Computed values

At the level of a mean-field microkinetic model on RPBE//rev-vdW-DF2 (worse than guessing on published processes), thermal ALD of NiSi on Ni/Si-terminated NiSi(010) (axes b < a < c) from NiCp(NO), then Si3H8 (doses: 10 Pa for 2 s then 100 Pa for 10 s, with 5 s purges) (remark: this model missed its lab check; growth from the precursor alone may be false; the model has no sink for the precursor's carbon, so any that stays limits growth; no growth of NiSi, with solid Si3N4 favoured; that may be false, as this functional puts deposition too far uphill; not yet steady) shows a net Ni GPC at 200 °C of 0.00 atoms/nm², a net Si GPC at 200 °C of 0.040 atoms/nm², a net Ni GPC at 400 °C of 0.00 atoms/nm² and a net Si GPC at 400 °C of 0.00 atoms/nm².